Computed values

amorphous InGaZnO4 of low density (5.24 g/cm³), O atom (bonded to 2 In and 1 Ga; to 1 In and 2 Ga without the defect; 1.96 Å from the defect) at an O vacancy (charge +2; the missing O was bonded to 2 In, 1 Ga and 1 Zn; nearest metals Zn at 1.9 Å, Ga at 2.0 Å, In at 2.3 Å, In at 3.1 Å and In at 3.6 Å) | r2SCAN (remark: not checked against measurements; a learned potential made the glass; includes a lasting rearrangement of the glass; without the cell's charged background, about 0.2 eV higher per unit of positive charge; with the core hole its sign may differ) | initial-state ΔBE(O 1s) vs. the O mean in the defect-free film -0.18 eV | initial-state O 1s core-level binding energy shift relative to the same atom in the defect-free structure -0.43 eV